Calculations on rhombohedral Hf3Nb2N5 (space group R-3m, #166) with LDA yield an electronic DOS in a window of about ±0.2 eV centered on the Fermi energy of 0.327 states/eV per atom. Calculations on hexagonal CoCu3 (space group P-6m2, #187) with optB88-vdW yield an electronic DOS in a window of about ±0.2 eV centered on the Fermi energy of 0.612 states/eV per atom, an average electron speed at the Fermi level of 4.458 10⁵ m/s, a degree of spin polarisation around E_F of -45.61 % and a maximum local spin moment of 1.463 μB. Calculations on B2 W0.5Mo0.5 (+0.75% isotropic strain within the (001) plane) with r²SCAN yield an electronic DOS in a window of about ±0.2 eV centered on the Fermi energy of 0.474 states/eV per atom, an E_strained − E_unstrained of 3.120 meV/atom and an average in-plane stress (tensile positive) of 4.298 GPa. With PBEsol, we obtain for cubic PbSrFeBiO6 (space group F-43m, #216) (pressure: 3 GPa) (remark: not the ground state; doubtful) an electronic DOS in a window of about ±0.2 eV centered on the Fermi energy of 0.256 states/eV per atom and a degree of spin polarisation around E_F of -82.26 %. With PBEsol, we obtain for delta′-NbN (space group P63/mmc) an electronic DOS in a window of about ±0.2 eV centered on the Fermi energy of 0.315 states/eV per atom and an average electron speed at the Fermi level of 4.226 10⁵ m/s. With PBEsol, we obtain for Ni2SeTe (space group P-3m1) (remark: doubtful) an electronic DOS in a window of about ±0.2 eV centered on the Fermi energy of 0.598 states/eV per atom. With PBE, we obtain for TiCu (space group P-6m2) an electronic DOS in a window of about ±0.2 eV centered on the Fermi energy of 1.175 states/eV per atom and an average electron speed at the Fermi level of 2.731 10⁵ m/s. With r²SCAN, we obtain for tetragonal ordered Hf0.2Ti0.8N (space group I4/m, #87) (under uniaxial strain of +3% in the [001] direction) an electronic DOS in a window of about ±0.2 eV centered on the Fermi energy of 0.424 states/eV per atom, an E_strained − E_unstrained of 13.78 meV/atom and a uniaxial stress (tension positive) of 14.59 GPa.